B3LYP-D4/C-PCM run on transition state in the aqueous cleavage of the Mo-N bond of MoO2(OH)-NHMoO2OH (a cluster model of the oxidised surface of a nitride of Mo) by OH⁻, 3 further explicit waters, etchant at 1 mol/L, hydrolysis; at this point: Mo-N breaks finished: Mo-N bond distance (bond to the leaving group) = 3.207 Å, abs(ν_imag) = 103 cm^-1
ωB97X-D3(BJ) run on exit-channel complex of the gas-phase protolysis Mo(N(CH3)2)4 + HI ⟶ Mo(N(CH3)2)3I + HN(CH3)2, spin multiplicity 1 finished: length of the Mo–N bond that is cleaved in the reaction = 2.49 Å, molybdenum-nitrogen bond order from Mayer analysis for the bond that the reaction breaks = 0.24, length of the H–I bond that is cleaved in the reaction = 2.65 Å, hydrogen-iodine bond order from Mayer analysis for the bond that the reaction breaks = 0.05, Mo–I distance (bond formed in the reaction) = 2.70 Å, Mo-I MBO (bond formed on reaction) = 0.90
ωB97X-D3(BJ) run on the gas-phase ligand exchange MoCl5 + Al(N(CH3)2)3 → Mo(N(CH3)2)Cl4 + Al(N(CH3)2)2Cl finished: new Mo–N bond length in the first product = 1.84 Å, Mayer bond order of the new Mo-N bond in the first product = 1.39, q_Mo (Hirshfeld, product 1) = 0.70 e, distance between the newly bonded Al and Cl atoms in the second product = 2.10 Å, BO_Mayer(Al–Cl) of the new bond in product 2 = 1.13, Hirshfeld (stockholder) charge on the second product's Al atom = 0.57 e